First-principles data

[DFT-r2SCAN] LaSc2BiO6 in Pmm2: unit-cell parameter a = 3.824 Å, b = 7.814 Å, cell length c = 5.003 Å
[DFT-PBEsol] IrSbS in Pca2_1, (100) surface, slab thickness = 12.1 Å: ionization potential (IP) = 4.9 eV
[BEEF-vdW] MgSc6Ir5 in C2/m, manganese substitutional on iridium (Mn(Ir)) (site 1 of 3), substitution level 1/10: density of states within about 0.4 eV of the Fermi energy = 0.557 states/eV per atom
[DFT-HSE06] UCuGe in P-6m2, (11-20) surface, slab thickness = 4.1 Å: net magnetization = 1.2 Bohr magnetons per atom
[PET-OMat-S (machine-learned potential)] Mn5FeCo4 in P4/mmm: lowest zone-centre optic mode frequency (negative when imaginary) = 86.70 1/cm
[DFT-HSE06] CrRu3 in Imm2, (100) surface, 8.0 Å film: calculated VBM–CBM gap = 0.0 eV
[v2-sregTM] TiAuZn2 in Fm-3m, neutral gold antisite on the zinc site (Au(Zn)), 32-atom simulation cell: density of states within about 0.4 eV of the Fermi energy = 0.739 states/eV per atom
[DFT-PBEsol] SnSe in I4/m: calculated minimum direct band gap = 1.056 eV [measured: SnSe (Pnma): smallest direct gap = 1.3 eV]
[DFT-PBEsol] Ba3YFe2O9 in P-3m1, neutral interstitial barium (Ba(i)), supercell size: 30 atoms, reference: pure elements (remark: doubtful): formation energy E_f = 5.5 eV
[DFT-HSE06] TaPt9Cu2 in P4/mmm, neutral Ta-on-Cu antisite, 24-atom cell: density of states within about 0.4 eV of the Fermi energy = 0.526 states/eV per atom
[DFT-PBEsol] Pr2Ni2O3N in Fmmm: density of states within about 0.4 eV of the Fermi energy = 1.667 states/eV per atom, degree of spin polarisation around EF = 79.62 %, largest on-site spin moment = 1.696 Bohr magnetons
[HSE12s] MgIrRhAl in F-43m: calculated VBM–CBM gap = 0.0 eV
[DFT-HSE06] BaScAuSe3 in P2_1/m, (010) surface, slab thickness = 4.1 Å: mean NN distance = 2.651 Å, z_max − z_min of the slab's atomic positions = 3.216 Å, minimum nearest-neighbour distance = 2.494 Å
[vdW-DF-cx] CdZnSSe in Pm, (010) surface, 10.1 Å film: ionization potential (IP) = 5.8 eV
[r2SCAN+D3(BJ)-ATM] ScBiTe3, neutral Sc vacancy in a sheet, 35-atom cell (remark: doubtful): E_vac − E_CBM = 5.8 eV
[WC] Ti3GeO8 in P2, neutral Ge-on-Ti antisite (site 3 of 3), 24-atom cell: calculated width of the largest electronic gap close to EF = 2.174 eV, calculated highest occupied to lowest unoccupied eigenvalue gap = 2.174 eV